Simulation summary

ThGa2 (P6/mmm), (11-21) surface by PBE -> work function φ 3.69 eV
Zr<sub>2</sub>CuSb<sub>3</sub> (P-4m2), (001) facet by r2SCAN -> work function φ 4.66 eV
O1-LiTiS<sub>2</sub>, (10-10) facet by PBE -> work function φ 4.62 eV
RaAl<sub>2</sub>Ge<sub>2</sub> (P4/nmm), (110) facet by r2SCAN -> work function φ 3.69 eV
Zr<sub>3</sub>Nb<sub>2</sub>Ga<sub>4</sub> (P6<sub>3</sub>/mcm), (10-10) facet by r2SCAN -> work function φ 4.74 eV
4H-Ag (P6<sub>3</sub>/mmc), (10-12) facet by r2SCAN -> work function φ 4.25 eV [measured: Ag (Fm-3m): work function = 4.7 eV (mean of literature values)]
rock-salt NbC, (100) facet by r²SCAN+rVV10 -> work function φ 3.73 eV [measured: NbC (Fm-3m): work function = 4.02 eV (298 K)]
AcPdAs (P6<sub>3</sub>/mmc), (10-12) facet by r2SCAN -> work function φ 3.09 eV
Zr2ReTc (Fm-3m), (110) surface by r²SCAN+rVV10 -> work function φ 4.43 eV
AcPd (Cmcm), (111) surface by r²SCAN+rVV10 -> work function φ 2.95 eV
ZrVSe (I4/mmm), (001) facet by r²SCAN+rVV10 -> work function φ 2.49 eV
NaCaPd2P2 (Pmc21), (010) surface by r2SCAN -> work function φ 3.72 eV
rock-salt ZrS, (100) facet by PBE -> work function φ 3.27 eV
BaPd<sub>2</sub>Ge<sub>2</sub> (I4/mmm), (103) facet by r²SCAN+rVV10 -> work function φ 3.25 eV
CaRhSi<sub>3</sub> (I4mm), (100) facet by r2SCAN -> work function φ 3.97 eV
Hf<sub>2</sub>Sb<sub>2</sub>N (P-3m1), (0001) facet by r2SCAN -> work function φ 4.55 eV
LaY (P4/nmm), (102) surface by PBE -> work function φ 3.21 eV
YMgPb (I4/mmm), (001) facet by PBE -> work function φ 3.27 eV
B19 WIr, (011) facet by PBE -> work function φ 4.72 eV
IrPtSi<sub>3</sub> (Pnma), (110) facet by r2SCAN -> work function φ 4.82 eV
VGa<sub>4</sub> (Im-3m), (110) facet by r2SCAN -> work function φ 4.29 eV
LaTiNb<sub>8</sub> (P4/nmm), (001) facet by PBE -> work function φ 2.78 eV
Th<sub>3</sub>Si (Pm-3m), (100) facet by PBE -> work function φ 3.04 eV
Mg<sub>4</sub>PdPt<sub>4</sub> (I4/mmm), (109) facet by r2SCAN -> work function φ 4.45 eV